Computed values

slab model of the tetragonal Hf0.5Zr0.5O2 (101) surface (P42/nmc, free-standing, 6 cation layers), indexed on a 3.6 × 3.6 × 5.2 Å cell, Hf and Zr in alternate planes, bare, doped with 1 Si for Hf per 45 Å² cell, dopants in the outermost cation layer; r2SCAN on r2SCAN+rVV10 geometries (remark: not checked against measurements; the doped film is only metastable); energy to dissolve Si, consuming low cristobalite and producing monoclinic HfO2 0.726 eV per Si; ΔE_vac(doped) − ΔE_vac(undoped) with ΔE_vac taken as dopant-side face minus far face 0.88 eV